When VB<sub>2</sub>(10-11)/Tm(10-11) is calculated with r2SCAN+rVV10, the work of separation (WoS) is 3.50 J m⁻², the shortest interatomic distance across the interface is 2.48 Å and the ΔΦ (VB<sub>2</sub> relative to Tm) is 1.40 eV.